La_i in amorphous Ru37Ta37N26, relaxed from the largest voids, mean over sites by r2SCAN (remark: a learned potential made the glass) → Bader charge of La at its equilibrium site 1.48 e, V_Bader(La) at the energy minimum 18.4 Å3, μ(La) at the equilibrium site 0 Bohr magnetons, d_min(La–X) at rest, X = any neighbouring atom 2.39 Å
β-Si3N4(0001) with 6.0 NH2 and 6.0 NH per nm², reaction N-H* + Ti(C5Me5)(OMe)3 → N-Ti(C5Me5)(OMe)2* + MeOH (first ligand exchange), 1.50 nm² cell by r2SCAN+rVV10 → change in outward dipole moment per cell from the pre-reaction to the post-reaction surface (any gaseous product removed) 0.20 e Å
aqueous-phase scission of the titanium–oxygen bond in Ti(OH)3-OTi(OH)3 (a molecular model for TiO2) by the HF2⁻ ion, 4 further explicit waters, etchant at 1 mol/L, a path on which the metal first binds the new group by ωB97M-V/SMD//B3LYP-D4 (remark: this method missed its lab check; the metal has fewer neighbors than in many solids, so may react far more easily than its film; the metal may hold too few waters; ωB97M-V's barriers on metals are below measured ones; forms with a further bridge, which can be much lower, were left out) → maximum Gibbs energy rise from the reactants or any minimum to a later transition state at 25 °C 41.1 kJ/mol, log10 of the per-bond transition state theory rate in s⁻¹ at 25 °C in 1 M etchant 5.6
ZnTe (F-43m), N on Te's site, charge -1 by r2SCAN → N off-centering distance d_off 0.01 Å
hafnon (HfSiO4), In in an interstitial position (In_i), in the lowest form on its migration path by r2SCAN (remark: a rival form or path lies close; not checked against measurements) → V_rel (q = +1, E_F = VBM) 18.6 Å3, relaxation volume in charge state +1 with the Fermi level at the conduction band minimum 22.6 Å3
zinc-blende GaAs (F-43m), vanadium (V, which isn't a vacancy) on Ga's site, charge 0, spin 1, about Td symmetry, nucleus: V with 4 As at 2.47 Å, part of the defect and with the most spin by DD-PBE0 on HSE06 geometries → net unpaired spin inside the atomic Voronoi polyhedron 2.114 electrons
adsorbate-free TiN(100), ordered monolayer of the alcohol C10H5F17O (R-OH → RO* + ½ H2, R = 1H,1H,2H,2H-perfluorodecyl), 3.74 molecules per nm², 2 per cell by r2SCAN+rVV10 on rev-vdW-DF2 geometries (remark: this kind of calculation missed its lab check; such changes were mostly too negative) → change in work function after coating (Δφ) 2.11 eV
α-cristobalite SiO2(101) at a hydroxyl coverage of 4.9 nm⁻² (one OH per silanol Si), reaction O-H* + W(NtBu)2(NMe2)2 → O-W(NtBu)(NHtBu)(NMe2)2* (addition across a double bond), 1.63 nm² cell by RPBE//r2SCAN+rVV10 (remark: not checked against measurements) → reactant E_ad (negative for exothermic adsorption) 0.44 eV, energy of reaction from isolated reactants to product 0.71 eV, reaction energy from separated reactants to product at the most stable site found 0.64 eV
CH3OH* + F* → CH3O* + HF* step on the (111) surface of Pt by r2SCAN+rVV10//rev-vdW-DF2 (remark: the same calculation in rev-vdW-DF2 missed its lab check; a lower minimum lies just before the saddle) → reaction barrier referenced to the separately adsorbed reactants 0.05 eV
clean (110) face of TiO2 in the rutile structure, F atom (bonded to 3 Ti of the surface) of reacted MoF6 (split into F4MoO (with O from the slab, on O and Ti) and 2 × F (on Ti)), coverage 0.87 per nm² by r2SCAN ΔSCF on r2SCAN+rVV10 geometries (remark: not checked against measurements; other products may be lower) → F 1s XPS chemical shift referenced to the F atom bonded to Mo in the free MoF6 molecule -1.73 eV, ΔBE_initial(F 1s) vs. F bonded to Mo in MoF6(g) -0.41 eV, screening contribution to the F 1s binding energy shift with respect to F bound to Mo in gaseous MoF6 -1.32 eV
substitutional N_O defect at the (010) 180° domain wall of Pca2_1 HfO2, with the tetragonal pattern reversed and the polar layers in register, which is locally Pbca, at -2% biaxial strain across the polar axis, charge -1, defect at (0.25, 0.75, 0.25) of the non-polar parent's cell, 3-fold O site, one defect per 52 Å² of wall, wall moving with oxygen crossing the cation plane by r2SCAN on r2SCAN+rVV10 geometries (remark: not checked against measurements) → domain-wall motion barrier without the defect, for the same wall area 0.758 eV
amorphous In2O3, In atom (bonded to 5 O; 2.66 Å from the defect) at interstitial H (charge -1; as a hydroxyl; nearest metals In at 2.6 Å, In at 2.7 Å, In at 2.8 Å, In at 2.8 Å and In at 2.9 Å) by r2SCAN (remark: such values missed their lab check, which had only other elements; a learned potential made the glass; metals trap two of the electrons, and in HSE06 such forms are almost never as stable as charge +1; includes a lasting rearrangement of the glass; the sign means little, as η is near 1) → QCC C_Q for In-115 333 MHz, asymmetry parameter of the nuclear quadrupole interaction 0.95
gas-phase dissociative ionization e⁻ + WO2(NMe2) → WO2 + NMe2⁺ (rearranged) + 2 e⁻ by CCSD(T)//ωB97X-D3(BJ) (remark: not checked against measurements) → thermochemical reaction threshold ΔE(0 K) 10.03 eV
reaction Zr(CH3O)(MeCp)2(CH3)* → Zr(cyclo[C(CH2)CHCHCHCH])(CH3O)(MeCp)(CH3)* + H* on Al-terminated D023-ZrAl3(110) by RPBE//rev-vdW-DF2 → TS energy vs. gas-phase reactant 1.97 eV
sapphire (Al2O3), C–C defect pair (C_Al–C_Al), charge +3, spin 1/2, about C1 symmetry, nucleus: C with 3 O at 1.27 to 1.31 Å, part of the defect, 4.17 Å from the atom with the most spin by HSE06 → carbon-13 contact hyperfine coupling -0.04 MHz, axial component b of the carbon-13 hyperfine tensor (A∥ = a + 2b) 0.23 MHz, net unpaired spin inside the atomic Voronoi polyhedron 0.000 electrons
Ge(110) with a monolayer of H (one on each outermost Ge atom), etch step (*Ge)(*GeH)2Ge• + ClF3(g) → (*Ge)(*GeH)2GeF + ClF2(g) (the dangling bond taking F from ClF3), 1.36 nm² cell by r2SCAN+rVV10 (remark: its k-points omit Γ, so the gap may be too wide) → HOMO level of the slab before the etch step (E_vac = 0) -4.88 eV, lowest unoccupied orbital energy of the initial slab on the absolute vacuum scale -4.07 eV
wurtzite ZnO (P63mc), C on O's site, charge +4, C relaxed off the site, like an interstitial beside a vacancy, no free-carrier scattering, 1e20 defects/cm³ by r2SCAN + T-matrix and Boltzmann transport (remark: this method missed its lab check on dopants that give free carriers; the defect's scattering is probably a little low; the longest shear waves are probably too slow; rough, as an atom is too loosely held to be harmonic) → average phonon-defect scattering rate at 0.5 THz 46 ns⁻¹, average phonon-defect scattering rate at 1 THz 240 ns⁻¹
Si2CN4 (Aea2), Ti in an interstitial position (Ti_i) by G₀W₀@r2SCAN + r2SCAN relaxation energies (remark: a lower state may be missing; less sure for a partly filled d or f shell; a charge may not be stable; an unsure finite-size correction; the carriers may be the host's own; the host's gap may be too narrow; not converged with the cell's size; not checked against measurements) → E(2-/3-) - E_VBM 6.51 eV
reaction AlH3(N(CH3)3)* → AlH3* + N(CH3)3* on Mo(110) precovered with 2.3 acac per nm², 1.75 nm² cell, acac: acetylacetonate by harmonic transition-state theory on optB88-vdW//rev-vdW-DF2 (remark: the same calculation in rev-vdW-DF2 missed its lab check on clean surfaces' barriers; the layer has a lower arrangement that the search missed; only an estimate, as no saddle converged; may be too fast, as any rise to the separated fragments isn't counted) → log₁₀ of the reaction probability per gas-surface collision at 300 °C, without blocking by the layer 0.0
β-phase ZrF4(-111), ligand transfer F* + SiCl3(CH3) → Cl* + SiFCl2(CH3), which hands Cl to a top Zr atom (originally bonded to 6 F), 1.80 nm² cell by r2SCAN+rVV10 → Cl-Zr separation at the saddle point (bond formed in the reaction) 2.64 Å, Si-F separation at the saddle point (bond formed in the reaction) 1.98 Å, Si-Cl separation at the saddle point (bond broken in the reaction) 2.25 Å, F-Zr separation at the saddle point (bond broken in the reaction) 2.06 Å, lower bound on the barrier's imaginary frequency along the reaction coordinate at the transition state 80 cm-1
HfB2 (P6/mmm), Y replacing Hf (Y_Hf) by RPBE on r2SCAN geometries (remark: not checked against measurements; may not be converged with the cell's size) → solution energy of Y relative to bulk Y and bulk Hf 1.18 eV
O_i near the SiO2/Si-strained Si0.75Ge0.25(001) interface, 3.7 Å into the amorphous SiO2 from interface 2, bonded to 1 O + 1 Si at charge 0, bonded to 2 Si at charge -2 by HSE06 (remark: one site in one model; its depth differs with its charge) → total spin magnetic moment (q = -1) 1 Bohr magnetons, distance from the O atom to its nearest bonded neighbor, Si, in the -1 charge state 1.677 Å, IAO charge on the oxygen atom (q = -1) -0.56 e, max. Hirshfeld spin per atom (O, q = -1) 0.82 Bohr magnetons
HCOOH* → HCO* + OH* on the Ru(10-15) surface with 1.8 (Cp) nm⁻² preadsorbed, 1.69 nm² cell by rev-vdW-DF2 (remark: this method missed its lab check on clean surfaces' barriers; the clean surface's cell may differ in width) → transition-state energy relative to that on the clean surface, both referenced to the gas phase 0.11 eV
reaction Al(CH3)2Cl* → Al(CH3)2* + Cl* on Al-terminated γ-TiAl(110) precovered with 7.3 Br per nm², 1.37 nm² cell by RPBE//rev-vdW-DF2 (remark: the surface itself rearranges; the layer has a lower arrangement that the search missed; may include a further rebuilding of the surface) → reaction barrier measured from the adsorbed reactant 0.56 eV
a-Ga-Zn-O (cation ratio Ga:Zn = 1:5), O atom (bonded to 4 Zn; 3.94 Å from the defect) at an O vacancy holding one H (charge +1; as H on metal; the missing O was bonded to 1 Ga and 3 Zn; nearest metals Zn at 1.9 Å, Ga at 2.0 Å, Zn at 2.0 Å, Zn at 2.4 Å and Zn at 3.1 Å) by HSE06 on r2SCAN geometries (remark: such values missed their lab check; a learned potential made the glass) → electric quadrupole coupling constant C_Q of the O-17 nucleus 2.26 MHz
monoclinic HfO2, Br replacing O (Br_O), charge -1, on the O site with 3 Hf at 2.04 to 2.14 Å, atom: Br with 4 Hf at 2.49 to 3.09 Å and 10 O at 2.60 to 3.20 Å, part of the defect by r2SCAN → QTAIM atomic charge of Br in the ground state -0.59 e
non-crystalline In–Ga–Zn oxide with [In]:[Ga]:[Zn] = 1:1:2, O atom (of a hydroxyl; neighbours Ga at 1.90 Å (which has 4 O), In at 2.22 Å (6 O), In at 2.47 Å (6 O); H at 1.038 Å; 1.04 Å from the defect) at interstitial H (charge -1; as a hydroxyl; nearest metals Ga at 2.3 Å, Ga at 2.4 Å, In at 2.8 Å, In at 2.8 Å and Zn at 2.9 Å) by r2SCAN (remark: such values missed their lab check; a learned potential made the glass; it may ionize in a larger cell; metals trap two of the electrons, and in HSE06 such forms are almost never as stable as charge +1; includes a lasting rearrangement of the glass) → electric quadrupole coupling constant C_Q of the O-17 nucleus 4.08 MHz, asymmetry parameter of the nuclear quadrupole interaction 0.23
the reaction AlH(CH3)2Cl* → AlH(CH3)Cl* + CH3* on Al-terminated Ni2Al3(10-11) by optB88-vdW//rev-vdW-DF2 (remark: this method puts whole depositions too far uphill) → energy of reaction with all species adsorbed separately -0.53 eV
(44-81) twin boundary of WC-structured TaN by PBEsol (remark: not checked against measurements; a lower structure may exist) → grain boundary energy 2.700 J/m²
the aqueous cleavage of the Si-O bond of Si(OSiH3)3-OSiH3 (a cluster model of SiO2) by HF with HCl, 3 further explicit waters, etchant at 1 mol/L, its parts already together, associative path by r2SCAN-D4/SMD//B3LYP-D4 (remark: this method missed its lab check; in ωB97M-V/SMD it lies below a neighboring minimum, so is no barrier from that side) → relative Gibbs energy of TS2 (hydrogen transfer, 25 °C, separated reactants as zero) 58.3 kJ/mol
one vanadium atom on an unsupported 1T-PtS2 monolayer with two sulfur vacancies, one on each side, at the closest possible distance by rev-vdW-DF2 on r2SCAN+rVV10 geometries (remark: not checked against measurements; may not be converged; the empty opening is metastable; a lower state that displaces an atom of the sheet isn't counted) → trans-sheet penetration energy barrier measured from the deepest adsorption or binding site 0.50 eV
splitting of surface-bound WCl5 into adsorbed WCl4 and one chlorine adatom on the silicon-terminated (112) face of tetragonal WSi2 precovered with 7.2 hydrogen atoms per square nanometer, 1.24 nm² cell by r2SCAN+rVV10//rev-vdW-DF2 (remark: the same calculation in rev-vdW-DF2 missed its lab check on clean surfaces' barriers; the surface itself rearranges; the layer rearranges into a higher form than its reference, and a lower one may exist) → TS energy vs. gas-phase reactant -1.25 eV, transition-state energy relative to that on the clean surface, both referenced to the gas phase 1.87 eV